Simulation summary

r2SCAN predicts that Ga6 Hf1 Pt1 (R3̄m, rhombohedral) has an electric field gradient V_zz at Pt of 0.50 ×10²¹ V/m² and an electric field gradient asymmetry η at the platinum nucleus of 0.00.
r2SCAN+rVV10 gives Pmc2₁ InGaN₂(010) [wurtzite (10-10)] deposited on P3₂21 silica(101̄0) a W_sep of 2.42 J m⁻² and an interface dipole of -0.46 eV.
r2SCAN with spin–orbit coupling gives NbMn6Ge6 (P6/mmm) a m_orb(Mn) for M ∥ c of 0.024 Bohr magnetons and an orbital magnetic moment of manganese with spins along the a axis of 0.022 Bohr magnetons.
r2SCAN with spin–orbit coupling predicts that Al2 Co1 Rh1 (P4/mmm, tetragonal) has a m_orb(Co) for M ∥ c of 0.039 Bohr magnetons and an orbital magnetic moment of cobalt with spins along the a axis of 0.036 Bohr magnetons.